{"formula": "YTaAg3Ga3", "sg": "P-4m2", "xc": "MS2", "remark": "doubtful", "density of states within about 0.2 eV of the Fermi level [states/eV per atom]": 0.470}
{"formula": "Cr3Si-type AuV3", "xc": "revPBE", "density of states within about 0.2 eV of the Fermi level [states/eV per atom]": 1.772}
{"formula": "Ga2NP", "sg": "P3m1", "xc": "revTPSS", "density of states within about 0.2 eV of the Fermi level [states/eV per atom]": 0.084}
{"formula": "InAgSSe", "sg": "P3m1", "xc": "DFT-LDA", "remark": "doubtful: the k-mesh, or the interpolation on it, may be too coarse", "density of states within about 0.2 eV of the Fermi level [states/eV per atom]": 0.276}
{"formula": "digallium tritelluride (Ga2Te3)", "case": "free-standing 2D crystal", "xc": "GGA-PBE", "density of states within about 0.2 eV of the Fermi level [states/eV per atom]": 0.448}
{"formula": "PtNiRu2", "sg": "C2/m", "xc": "LAK", "density of states within about 0.2 eV of the Fermi level [states/eV per atom]": 1.316, "mean Fermi velocity [10⁵ m/s]": 3.311}
{"formula": "CuNiRh", "sg": "I4mm", "case": "-1% biaxial strain parallel to (001)", "xc": "GGA-PBE", "density of states within about 0.2 eV of the Fermi level [states/eV per atom]": 1.266, "mean Fermi velocity [10⁵ m/s]": 2.773, "spin polarisation near the Fermi level [%]": -38.41, "largest spin moment on one atom [μB]": 0.662, "energy relative to the unstrained cell [meV/atom]": 1.288}
{"formula": "SnSi3", "sg": "P-4m2", "case": "at the lattice parameters of GeSi3", "xc": "DFT-LDA", "remark": "doubtful", "density of states within about 0.2 eV of the Fermi level [states/eV per atom]": 0.035}